| compound | symmetry | system | functional | result |
|---|---|---|---|---|
| Sr2MnAs2 | Cmcm | - | DFT (PBE) | unit cell dimension a 6.995 Å; b lattice parameter 14.41 Å; cell length c 5.094 Å |
| Cl2CuI2Sb | P3m1 | at 3 GPa | PBE+D3(BJ) | unit cell dimension a 4.005 Å; mass density 5.551 g cm⁻³; ⟨d_NN⟩ 2.758 Å; volumetric strain -8.625 % |
| ReSe4Sn | P2/m | at 1 GPa | rev-vdW-DF2 | unit cell dimension a 5.580 Å; b lattice parameter 3.461 Å; cell length c 6.986 Å; mass density 7.664 g cm⁻³; ⟨d_NN⟩ 2.548 Å; minimum first-shell coordination distance d_min of Re 2.482 Å |
| O6RuSr2Zr | P4/mmm | -1% uniaxial strain along [001] | DFT (PBEsol) | unit cell dimension a 5.702 Å; cell length c 3.957 Å; mass density 5.984 g cm⁻³; ⟨d_NN⟩ 2.145 Å; minimum first-shell coordination distance d_min of Ru 1.972 Å; longest center-to-vertex distance in the Ru coordination polyhedron 1.978 Å |
| AgK5Se3 | P-62m | - | DFT (PBEsol) | unit cell dimension a 8.809 Å; cell length c 4.779 Å; mass density 2.794 g cm⁻³; ⟨d_NN⟩ 2.956 Å |
| NbS3Se5W3 | Cm | -1% uniaxial strain along [001] | PBE+D3(BJ) | unit cell dimension a 25.60 Å; b lattice parameter 3.275 Å; cell length c 5.599 Å; mass density 8.219 g cm⁻³; ⟨d_NN⟩ 2.466 Å; minimum first-shell coordination distance d_min of S 2.405 Å |
| GeNi3PtSi3 | Pm | +3% uniaxial strain along [100] | DFT (PBEsol) | unit cell dimension a 5.423 Å; b lattice parameter 3.360 Å; cell length c 5.727 Å; mass density 8.404 g cm⁻³; ⟨d_NN⟩ 2.326 Å; minimum first-shell coordination distance d_min of Ge 2.363 Å |
| Al3Cu3Ir2 | P-6m2 | at 4 GPa | DFT (PBE) | unit cell dimension a 4.186 Å; cell length c 7.622 Å; mass density 9.418 g cm⁻³; ⟨d_NN⟩ 2.452 Å; minimum first-shell coordination distance d_min of Al 2.417 Å; longest center-to-vertex distance in the Al coordination polyhedron 2.754 Å |